- PbOsO$_3$ [Fd-3m], (111) face: r²SCAN+rVV10 specific surface energy 1.2 J/m2
- Zr$_5$TaN$_6$ [C2/m], (10-1) face: r²SCAN specific surface energy 1.5 J/m2
- InGa$_7$O$_{12}$ [P-1], (110) face: r²SCAN specific surface energy 0.6 J/m2
- Mo$_3$Ni [Pm-3n], (110) face, no spin: r²SCAN specific surface energy 3.1 J/m2
- HfTiSb [I4/mmm], (116) face: r²SCAN specific surface energy 1.5 J/m2
- ThGe [Pnma], (010) face: r²SCAN specific surface energy 1.2 J/m2
- Lu2Ru2O7 [Fd-3m], (211) surface: r²SCAN specific surface energy 1.8 J/m2
- C$_6$O$_2$N$_4$F$_6$ [P2$_1$/c], (100) face: r²SCAN+rVV10 specific surface energy 0.1 J/m2
- NaCl-type HoP, (100) face: r²SCAN+rVV10 specific surface energy 1.0 J/m2
- La$_2$ZnBi$_4$ [P-4m2], (101) face: r²SCAN+rVV10 specific surface energy 0.9 J/m2
- KTlS [P2$_1$/m], (101) face: r²SCAN+rVV10 specific surface energy 0.3 J/m2
- Cu$_2$ZnSiSe$_3$S [Cm], (111) face: r²SCAN specific surface energy 0.5 J/m2
- Sm$_3$GaC [Pnma], (101) face: r²SCAN specific surface energy 1.1 J/m2
- SmMgPt [P-62m], (20-21) surface: r²SCAN specific surface energy 1.1 J/m2
- Pd$_5$InAs [P4/mmm], (113) face: r²SCAN specific surface energy 1.4 J/m2
- Ag$_2$CdSiSeS$_3$ [Cm], (001) face: r²SCAN (remark: may be polar) specific surface energy 1.0 J/m2